Sc₂HfS₄ (Cmmm) / isotropic Eliashberg theory in PBEsol / superconducting temperature by isotropic Eliashberg theory: 1.6 K
Ho₄GaGe₃ (Pmm2) / isotropic Eliashberg theory in r2SCAN / superconducting temperature by isotropic Eliashberg theory: 0.0 K